Q: What does r²SCAN ΔSCF on r²SCAN+rVV10 geometries give for a Hf atom (in C8H25HfN4; bonded to 4 N, and to O of the surface) of reacted Hf(NMe2)4 (turned into C8H25HfN4 (with H from the slab, on O)) on hydroxylated wurtzite ZnO(10-10), with 3.0 terminal OH, 3.0 bridging OH and 3.0 H2O per nm² (coverage 0.75 per nm²) (remark: not checked against measurements; other products may be lower; less sure for a transition metal in a compound)?
A: The ΔE$_{b}$(Hf 4f7/2) with respect to Hf with 4 N nearest neighbors in gaseous Hf[N(CH3)2]4 is -0.07 eV, the ΔBE_initial(Hf 4f7/2) vs. Hf bonded to 4 N in gaseous Hf(NMe2)4 is 0.71 eV and the screening part of the Hf 4f7/2 shift with respect to Hf bonded to 4 N in gaseous Hf[N(CH3)2]4 is -0.78 eV.

Task: estimate the optB88-vdW//rev-vdW-DF2 result for SiH3SiH2 adsorbed on Si-terminated IrSi(011) (axes b < a < c) precovered with 7.6 Si per nm² (1.57 nm² cell) (remark: the same calculation in rev-vdW-DF2 missed its lab check on clean surfaces; an adsorbate has partly split).
Answer: change in adsorbate binding energy from the clean surface (positive = weakened, negative = strengthened) 0.95 eV

Task: estimate the PBE0-D3(BJ) on r²SCAN+rVV10 geometries result for the reaction Si-N + HCl → Si-Cl + H-N of one molecule with one Si-N bond in amorphous Hf2Si2O5N2 (at one 1.72 Å bond picked as typical, with the attacked Si bonded to 2 O and 2 N, and the leaving N to 3 Si at angles of 109° and 128° to the bond) (remark: a learned potential made the glass).
Answer: calculated zone-center band gap of the bare supercell before adding the molecule 4.96 eV and calculated HOMO–LUMO gap of the reactant-complex cell at Γ 5.08 eV

Q: What does HSE06 on r²SCAN+rVV10 geometries give for wurtzite ZnO doped with La (8.33% of cation sites), charge-compensated by cation vacancies (4.17% of cation sites) (zero stress, one Zn$_{42}$La$_{4}$O$_{48}$ SQS supercell, coherent switching path through the planar layered-hexagonal structure)?
A: The calculated band-gap energy (at the transition state) is 2.6 eV.